First-principles data

Compound & Symmetry & Case & Functional & Remark & Result \\
\hline
lanthanum thorium nitride LaThN2 & R-3m & - & r2SCAN meta-GGA & - & ρ_calc 9.24 g/cc; formation energy with respect to competing phases -12 meV/atom; cohesive energy 6.56 eV atom⁻¹; DOS(EF) 0.33 per eV per atom \\
ErNiGeH & P-3m1 & - & r2SCAN meta-GGA & - & formation energy from the elements -0.71 eV atom⁻¹ \\
cadmium zinc telluride CdZnTe2 & I-42d & - & an optimally tuned hybrid with spin-orbit coupling & - & theoretical band gap 1.98 eV \\
tungsten molybdenum selenide W3MoSe8 & P-6m2 & N atom occupying a Se lattice site & r²SCAN+rVV10, against HSE06's band edges & - & energy of the defect's acceptor level (E_VBM = 0) 0.66 eV; deepest defect level measured from the nearest band edge 0.66 eV \\
Ru2Ir & Cmcm & (010) surface & r2SCAN meta-GGA & - & E_surf 2.90 J/m² \\
Ta2GeB (0001) surface & P6_3/mmc & - & BEEF-vdW, on RPBE's structures & - & BEEF-vdW adsorption energy of CO -2.49 eV \\
bismuth oxide Bi4O7 & P-1 & (1 0 1) facet & r2SCAN meta-GGA & may be polar & E_surf 0.59 J/m² \\
Gd3CdO & Pm-3m & - & r2SCAN meta-GGA & - & largest atomic magnetic moment 7.06 Bohr magnetons; saturation magnetisation μ_0M_s 0.00 T; absolute value of the spin polarization at EF 0.00 %; FM stabilisation energy against the most favourable competing order -13 meV per magnetic atom \\
potassium sodium iron oxide K3NaFe2O8 & P-3m1 & - & r²SCAN+U & - & bulk modulus 35 GPa \\
MgGa2SiN4 & I-42m & - & r2SCAN meta-GGA & - & hydrogenic donor binding energy 51.9 meV; orbit radius of a donor electron in the hydrogenic model 15.3 Å; total (electronic + ionic) dielectric constant ε0 for screening of a point charge 9.0 \\
yttrium germanide YGe2 & Cmcm & - & r2SCAN meta-GGA & - & shear modulus 50 GPa; elastic modulus (E) 124 GPa \\
calcium lanthanum gallium oxide CaLaGa3O7 & Cmm2 & - & r2SCAN meta-GGA & - & high-frequency dielectric constant 3.46; wavenumber of the lowest optical phonon at the Γ point -26 1/cm; highest zone-centre vibrational frequency including the LO shift 807 1/cm \\
aluminum vanadium oxide Al2V2O7 & C2/c & - & r²SCAN+U & - & bulk modulus 137 GPa \\
strontium gallium arsenide Sr3Ga2As4 & C2/c & temperature: 300 & r2SCAN meta-GGA & - & c-axis κ_lat at 300 K from first-principles Boltzmann transport (r²SCAN) 1.36 W/(m K) \\
GaGe26Te27 & Fm-3m & - & HSEsol & - & mean atomic volume 25.8 A^3/atom \\
orthorhombic ZnSnN2 & Pna21 & (010) surface & r²SCAN+rVV10 & - & E_surf 1.84 J/m² \\
B2 RuGa & Pm-3m & (221) surface & r2SCAN meta-GGA & - & E_surf 2.14 J/m² \\
VSiO3 & C2/c & neutral Si vacancy, Si-rich & r²SCAN+U & - & formation enthalpy 5.27 eV \\
epsilon-Ti2N (1 1 0) surface & - & - & the study of a molecule's splitting in DFT (r²SCAN, on a path from the gas that only a learned potential relaxed) & on (110) & r2SCAN activation energy for H2 dissociation from the gas phase 0 eV \\
HoNiCu4 intermetallic & P-6m2 & (10-10) facet & BEEF-vdW, on RPBE's structures & - & BEEF-vdW adsorption energy of OH -2.18 eV; E_ads(Cl) from BEEF-vdW -2.68 eV; BEEF-vdW adsorption energy of Cl relative to that of OH -0.51 eV \\
vanadium ruthenium germanide V2Ru3Ge2 & R3m & - & r2SCAN meta-GGA & - & mean atomic volume 14.5 A^3/atom \\
pyrochlore Pr2Sn2O7 (3 3 1) surface & - & - & r2SCAN meta-GGA & may be polar & E_surf 1.55 J/m² \\
CrGeO4 & I41md & neutral Ge vacancy & r2SCAN meta-GGA & - & vacancy-induced Δμ_tot -4 Bohr magnetons \\
Sr16ZnCo7Nb8O48 & Fm-3m & - & r²SCAN+U & - & formation energy from the elements -2.80 eV atom⁻¹ \\